Computed values

With rev-vdW-DF2, we obtain for HNEtMe adsorbed on bare W(110) (coverage 0.88 per nm², intact) (remark: the same calculation in r2SCAN+rVV10 missed its lab check) an E_slab+ads − E_slab − E_ads,free of -1.40 eV. With HSE06-D3//r²SCAN+rVV10, we obtain for HfCp(NMe2)3 adsorbed on Si(110), with one H on each top Si atom (coverage 0.80 per nm², intact) (remark: not checked against measurements) an E_slab+ads − E_slab − E_ads,free of -0.73 eV. With ωB97M-V//r²SCAN+rVV10, we obtain for SiH3(NMe2) adsorbed on bare Cu2O(111) (coverage 0.81 per nm², intact) (remark: not checked against measurements; at best metastable, as a reacted form is lower in r2SCAN+rVV10) an E_slab+ads − E_slab − E_ads,free of -1.78 eV. Calculations on Hf(MeCp)2Me(OMe) adsorbed on bare β-Mo2N(001) (coverage 0.69 per nm², intact) with rev-vdW-DF2 (remark: the same calculation in r2SCAN+rVV10 missed its lab check; partly dissociated, with a bond stretched by over 18%; the surface is metastable, as it has a lower form; at best metastable, as a reacted form is lower in r2SCAN+rVV10) yield an E_slab+ads − E_slab − E_ads,free of -2.14 eV. With r²SCAN+rVV10//rev-vdW-DF2, we obtain for Ni(CO)4 adsorbed on Ni/Si-terminated NiSi(010) (axes b < a < c) (remark: the same calculation in rev-vdW-DF2 missed its lab check) a chemisorption or physisorption energy (negative if bound) of -1.94 eV and a formation energy w.r.t. Ni(s) + CH4(g) + H2O(g) + H2(g) of 7.37 eV. Calculations on EtOH adsorbed on chlorinated monoclinic HfO2(-111), with 2.3 terminal Cl and 6.9 bridging Cl per nm² (coverage 0.76 per nm², intact) with RPA@PBEsol//r²SCAN+rVV10 (remark: not checked against measurements) yield an E_slab+ads − E_slab − E_ads,free of -0.52 eV. With rev-vdW-DF2, we obtain for SiH3(NMe2) adsorbed on bare C54-TiSi2(001) (coverage 0.64 per nm², intact) (remark: not checked against measurements; the thin slab distorts; the surface is metastable, as it has a lower form) an E_slab+ads − E_slab − E_ads,free of -1.64 eV. With r²SCAN+rVV10//rev-vdW-DF2, we obtain for Al(Me-amd)I2 adsorbed on Al/Ni-terminated NiAl(110) (Me-amd: N,N'-dimethylacetamidinate) (remark: the same calculation in rev-vdW-DF2 missed its lab check; some starts fell apart, so it may be short-lived) a chemisorption or physisorption energy (negative if bound) of -1.91 eV and a ΔE_form, energy zero set by solid Al and CH4, NH3, HI and H2 gases of -0.29 eV. Calculations on CH4(ads) on Mo(111) with RPBE//rev-vdW-DF2 (remark: the same calculation in rev-vdW-DF2 missed its lab check) yield a chemisorption or physisorption energy (negative if bound) of 0.12 eV. With ωB97M-V//r²SCAN+rVV10, we obtain for W(CO)6 on fluorinated monoclinic ZrO2(-111) with 18.0 F/nm² (coverage 0.75 per nm², intact) (remark: not checked against measurements; the surface is metastable, as it has a lower form; a bond of the surface opens) an E_slab+ads − E_slab − E_ads,free of -0.74 eV. Calculations on tricarbonyl(1,3-cyclohexadiene)ruthenium adsorbed on bare RuO2(110) (coverage 0.85 per nm², intact) with vdW-DF2 (remark: the same calculation in r2SCAN+rVV10 missed its lab check; partly dissociated, with a bond stretched by over 18%) yield an E_slab+ads − E_slab − E_ads,free of -1.42 eV. Calculations on trisilylamine adsorbed on TiN(111), with a full layer of O in the places of the next N (coverage 1.08 per nm², intact) with vdW-DF2 (remark: not checked against measurements; an idealized termination) yield an E_slab+ads − E_slab − E_ads,free of -0.51 eV. With rev-vdW-DF2, we obtain for dicobalt hexacarbonyl tert-butylacetylene adsorbed on Ir(111), with a quarter layer of O in fcc hollows (2×2) (coverage 0.98 per nm², intact) (remark: not checked against measurements; at best metastable, as a reacted form is lower in r2SCAN+rVV10) an E_slab+ads − E_slab − E_ads,free of -1.06 eV. With RPBE-D3//r²SCAN+rVV10, we obtain for SiMe3(OEt) adsorbed on amorphous SiO2 with 4.1 F per nm² (coverage 0.69 per nm², intact) (remark: not checked against measurements; one small patch, and a learned potential made the glass; the surface is metastable, as it has a lower form) an E_slab+ads − E_slab − E_ads,free of -0.57 eV. With rev-vdW-DF2, we obtain for H2S adsorbate on the clean (111) surface of copper (coverage 1.14 per nm², intact) (remark: the same calculation in r2SCAN+rVV10 missed its lab check) an E_slab+ads − E_slab − E_ads,free of -0.46 eV. Calculations on SiCl3N(C(CH3)(NCH3))(CH3) at the Si-terminated NiSi2 (111) surface with rev-vdW-DF2 (remark: this method missed its lab check; a lower, chelated state may have been missed) yield a chemisorption or physisorption energy (negative if bound) of -0.58 eV and a formation energy with gas-phase CH4, NH3, SiH4, HCl and H2 molecules as reference of 0.88 eV. Calculations on OH on fluorinated rutile TiO2(110) (5.2 terminal F and 5.2 bridging F per nm²) (coverage 0.87 per nm², intact) with r²SCAN+rVV10 (remark: not checked against measurements; a self-trapped state could be lower; the gap nearly closes, so it's sensitive to the cell and method; depends on the slab's thickness; the surface is metastable, as it has a lower form; a bond of the surface opens) yield an E_slab+ads − E_slab − E_ads,free of -1.22 eV. With optB88-vdW//rev-vdW-DF2, we obtain for H2(ads) on O-precovered Rh(111) with an O areal density of 9.9 × 10^14 cm⁻² (1.01 nm² cell) (remark: the same calculation in rev-vdW-DF2 missed its lab check on clean surfaces; the search may have missed a lower arrangement of the layer) a chemisorption or physisorption energy (negative if bound) of -0.10 eV. With rev-vdW-DF2, we obtain for cyclo[CH(SiCl3)CHCHCHCH]* on Ru/Si-terminated CsCl-type RuSi(110) (remark: this method missed its lab check) a chemisorption or physisorption energy (negative if bound) of -1.44 eV and a formation energy (gas-phase reference states: HCl, SiH4, CH4, H2) of 2.00 eV. With optB88-vdW//rev-vdW-DF2, we obtain for Hacac adsorbed on Al-terminated RuAl(100) (Hacac: acetylacetone (enol)) (remark: the same calculation in rev-vdW-DF2 missed its lab check; some starts fell apart, so it may be short-lived) a chemisorption or physisorption energy (negative if bound) of -2.78 eV and an E_form (ref. CH4(g), H2O(g), H2(g)) of 2.44 eV. With ωB97M-V//r²SCAN+rVV10, we obtain for atomic F adsorbed on bare hexagonal La2O3(0001) (coverage 0.83 per nm²) (remark: not checked against measurements) an E_slab+ads − E_slab − E_ads,free of -2.56 eV and an adsorption energy E_ads, with ½ E(F2) as the adsorbate reference of -1.74 eV. With RPBE//rev-vdW-DF2, we obtain for CH3Br adsorbed on Si-terminated tetragonal WSi2(112) (remark: the same calculation in rev-vdW-DF2 missed its lab check) a chemisorption or physisorption energy (negative if bound) of 0.04 eV and an E_form (ref. CH4(g), HBr(g), H2(g)) of 0.88 eV. With RPBE-D3//r²SCAN+rVV10, we obtain for EtSH adsorbed on a free sheet of graphene (coverage 0.77 per nm², intact) (remark: not checked against measurements) an E_slab+ads − E_slab − E_ads,free of -0.34 eV. Calculations on acetic acid adsorbed on bare β-Si3N4(0001) (coverage 0.67 per nm², intact) with RPBE-D3//r²SCAN+rVV10 (remark: not checked against measurements; the surface is metastable, as it has a lower form; at best metastable, as a reacted form is lower in r2SCAN+rVV10) yield an E_slab+ads − E_slab − E_ads,free of -2.21 eV.